Computed values

crystal & symmetry & case & theory & result \\
\hline
TiSi2 & Fddd & Co migration by the interstitial mechanism, axes a < b < c & optB86b-vdW on r2SCAN geometries & magnetic moment of Co at the transition state 0.0 μB \\
cubic nickel monoaluminide & No. 221 & Co substituting for Ni at the (112) antiphase boundary, with a shift of 1/2[11-1] & r2SCAN & magnetic moment of Co at the site nearest the fault plane 1.43 μB; m_Co away from the fault (bulk-like site) 1.12 μB \\
cubic cadmium(II) telluride & No. 216 & Co_Cd at the (111) CTB, a rotation twin, charge 0 & r2SCAN & magnetic moment of Co at the site nearest the fault plane 2.44 μB; m_Co away from the fault (bulk-like site) 2.43 μB \\
cubic scandium trialuminide & No. 221 & Co_Sc at the (111) CTB & r2SCAN & magnetic moment of Co at the site nearest the fault plane 1.22 μB; m_Co away from the fault (bulk-like site) 0.45 μB \\
cubic iridium & No. 225 & substitutional Co atom & RPBE on r2SCAN geometries & local magnetic moment on Co 1.28 μB \\
cubic copper & No. 225 & cobalt on the copper sublattice at the γ$_{us}$ configuration for (111) slip by 1/6[11-2] & r2SCAN & magnetic moment of Co at the site nearest the fault plane 1.84 μB; m_Co away from the fault (bulk-like site) 1.83 μB \\
cubic metallic rhodium & No. 225 & cobalt on the rhodium sublattice at the γ$_{us}$ configuration for (111) slip by 1/6[11-2] & r2SCAN & magnetic moment of Co at the site nearest the fault plane 2.18 μB; m_Co away from the fault (bulk-like site) 2.14 μB \\
Ta & Im-3m & Co on Ta's site & PBEsol on r2SCAN geometries & local magnetic moment on Co 0.0 μB \\